First-principles data

At the PET-OMAD-S (machine-learned potential) level, Ba3Pb2Ge7 (space group C2/m, no. 12) (remark: doubtful: the cell and its end members may not have kept one structure) shows an energy of mixing from BaPb3 and BaGe3 in the R-3m structure of 65.05 meV/atom.